Q: What does GGA-PBEsol give for nickel digermanide (NiGe$_{2}$) [Fm$\bar{3}$m] (remark: without LO-TO splitting)?
A: The top zone-centre optical mode is 208 cm^-1.

Q: What does BEEF-vdW give for Ga$_{2}$BiAsO$_{8}$ [Cmmm] (remark: doubtful: differences from other cells or methods may come from unequal k-meshes, smearings or other settings; without LO-TO splitting)?
A: The top zone-centre optical mode is 710 cm^-1.

Task: estimate the HSE result for Co2C [Pnnm] (+2.4% uniaxial strain along [100]) (remark: without LO-TO splitting).
Answer: top zone-centre optical mode 665 cm^-1

Task: estimate the r²SCAN result for B5AlN4As2 [P3m1] (remark: without LO-TO splitting).
Answer: top zone-centre optical mode 1083 cm^-1

Task: estimate the r²SCAN result for RbAu$_{2}$PS$_{4}$ [I222] (remark: without LO-TO splitting).
Answer: top zone-centre optical mode 522 cm^-1

Task: estimate the GGA-PBEsol result for HfCuGaAl [Pmmm] (remark: without LO-TO splitting).
Answer: top zone-centre optical mode 329 cm^-1

Q: What does PET-OMat-S (machine-learned potential) give for Hf$_{2}$Ru$_{3}$Ni [R$\bar{3}$m] (remark: without LO-TO splitting)?
A: The top zone-centre optical mode is 304 cm^-1.

Q: What does r²SCAN+D4 give for CdMg$_{2}$S$_{2}$Se [Imm2] (remark: without LO-TO splitting)?
A: The top zone-centre optical mode is 346 cm^-1.

Q: What does GFN1-xTB (tight binding) give for WZrMo$_{2}$S$_{8}$ [P$\bar{6}$m2] (remark: doubtful: it relaxed to a cell whose proportions differ from the given one's by over 8%; without LO-TO splitting)?
A: The top zone-centre optical mode is 416 cm^-1.

Task: estimate the HSE result for ScZrRuPt [F-43m] (+1% biaxial strain in the (001) plane) (remark: without LO-TO splitting).
Answer: top zone-centre optical mode 268 cm^-1

Q: What does rev-vdW-DF2 give for sodium hydrogen selenide (NaHSe) [Amm2] (remark: without LO-TO splitting)?
A: The top zone-centre optical mode is 2220 cm^-1.

Task: estimate the r²SCAN result for CaYSeS [R3m] (+2.4% shear strain between [0001] and [1-100]) (remark: without LO-TO splitting).
Answer: top zone-centre optical mode 287 cm^-1

Task: estimate the PET-MAD-S 1.6 (machine-learned potential) result for HfZrTi$_{2}$Si$_{2}$ [Cm] (remark: without LO-TO splitting).
Answer: top zone-centre optical mode 368 cm^-1

Task: estimate the GGA-PBEsol result for Ca$_{2}$H$_{2}$BrI [P4mm] (remark: without LO-TO splitting).
Answer: top zone-centre optical mode 981 cm^-1

Q: What does GGA-PBEsol give for CrTaF$_{6}$ [Fm$\bar{3}$m] (remark: without LO-TO splitting)?
A: The top zone-centre optical mode is 521 cm^-1.

Task: estimate the SevenNet-0 (machine-learned potential) result for NbCrN [P4/nmm] (+3% shear strain between [100] and [001]) (remark: without LO-TO splitting).
Answer: top zone-centre optical mode 503 cm^-1

Q: What does DFT-LDA give for BaMg2Cu2 [I4/mmm] (remark: without LO-TO splitting)?
A: The top zone-centre optical mode is 262 cm^-1.

Q: What does GGA-PBEsol give for InGaB$_{2}$N$_{4}$ [Amm2] (+3.6% strain applied along the [010] axis) (remark: without LO-TO splitting)?
A: The top zone-centre optical mode is 911 cm^-1.

Task: estimate the MACE-MPA-0 (machine-learned potential) result for ZrPdSi [P-62m] (remark: without LO-TO splitting).
Answer: top zone-centre optical mode 318 cm^-1

Q: What does GGA-PBEsol give for MgCdS$_{2}$ [R3m] (remark: without LO-TO splitting)?
A: The top zone-centre optical mode is 335 cm^-1.

Q: What does HSEsol give for NbTaWMo [Pmmm] (remark: without LO-TO splitting)?
A: The top zone-centre optical mode is 260 cm^-1.

Task: estimate the GGA-PBEsol result for Ga$_{4}$PAsSb$_{2}$ [P$\bar{4}$m2] (fixed In$_{4}$PAsSb$_{2}$ cell) (remark: without LO-TO splitting).
Answer: top zone-centre optical mode 253 cm^-1

Q: What does DFT-LDA give for vanadium dioxide (VO$_{2}$) [Fm$\bar{3}$m] (fixed CrO$_{2}$ cell) (remark: without LO-TO splitting)?
A: The top zone-centre optical mode is 615 cm^-1.
When unstrained VO2 (low-temperature phase, P21/c) is measured, the highest zone-centre phonon is 710 cm⁻¹ (infrared-active, E perpendicular to a_m, infrared spectroscopy).

Task: estimate the HSE result for MnAlSn [Pnma] (ε$_{biax}$ = +1.6% in the (001) plane) (remark: without LO-TO splitting).
Answer: top zone-centre optical mode 397 cm^-1